First-principles data

BEEF-vdW, on RPBE's structures run on HfNi4As2 (P42/mnm), (211) surface finished: adsorption energy of N by BEEF-vdW = -0.11 eV
BEEF-vdW, on RPBE's structures run on InZr3N(130) slab (Cmcm) finished: adsorption energy of N by BEEF-vdW = -2.59 eV
BEEF-vdW, on RPBE's structures run on PtMgSm(11-20) slab (P-62m) finished: adsorption energy of N by BEEF-vdW = -1.72 eV
BEEF-vdW, on RPBE's structures run on VTa4Ge3(101) slab (I4/mcm), slab: large finished: adsorption energy of N by BEEF-vdW = -2.40 eV